wolframite-type NbGaO4 by DFT (r2SCAN) => hole band mass in a direction inclined at 29° to [001] 2.2 m_0, hole effective mass at 29° from the normal to the bc plane 2.4 m_0, hole effective mass along b 4.0 m_0
AgTl2ICl6 (C2/m, monoclinic) by r2SCAN+rVV10 => hole effective mass along b 0.20 m_0, hole effective mass at 12° from the normal to the bc plane 0.62 m_0, hole band mass in a direction inclined at 12° to [001] 1.5 m_0